Computed values

PBE gives W3CrN4 in P3m1 (on the lattice of W3MoN4) a mean distance to the nearest neighbour of 2.013 Å and a mean distance from the Cr site to its 4 nearest neighbours of 1.895 Å.
PBEsol gives a nanosheet of WTeSe a mean distance to the nearest neighbour of 2.586 Å, a height between the outermost atoms of 3.771 Å, a lattice constant a of 3.383 Å, a lattice constant b of 5.834 Å and a mean distance from the Se site to its 3 nearest neighbours of 2.528 Å.
PBEsol predicts that HfTiW2Mo2 in Imm2 (same cell size and shape as HfZrW2Mo2) has a mean distance to the nearest neighbour of 2.811 Å and a mean distance from the Ti site to its 16 nearest neighbours of 3.160 Å.
PBEsol predicts that HfZr2NbO8 in P-4m2 ((110)-plane biaxial strain: -3%, cell clamped out of plane) has a mean distance to the nearest neighbour of 2.060 Å, a shortest distance from Zr to its first shell of neighbours of 2.069 Å and a longest distance from Zr to its first shell of neighbours of 2.071 Å.
PBE gives MnZnOS in P3m1 (-2.25% strain along [0001], no Poisson relaxation) a mean distance to the nearest neighbour of 2.101 Å, a shortest distance from Mn to its first shell of neighbours of 2.144 Å and a longest distance from Mn to its first shell of neighbours of 2.144 Å.
PBEsol predicts that hexagonal NiSe ((0001)-plane biaxial strain: +2%, cell clamped out of plane) has a mean distance to the nearest neighbour of 2.501 Å, a shortest distance from Se to its first shell of neighbours of 2.501 Å and a longest distance from Se to its first shell of neighbours of 2.501 Å.
PBEsol gives LaRhSi3 in I4mm (strained +3.6% in shear between [100] and [001]) a mean distance to the nearest neighbour of 2.510 Å, a shortest distance from Rh to its first shell of neighbours of 2.358 Å and a longest distance from Rh to its first shell of neighbours of 2.378 Å.
PBEsol gives Pb2BiPO6 in P4/mmm (same cell size and shape as Pb2BiVO6) a mean distance to the nearest neighbour of 2.070 Å and a mean distance from the P site to its 2 nearest neighbours of 1.621 Å.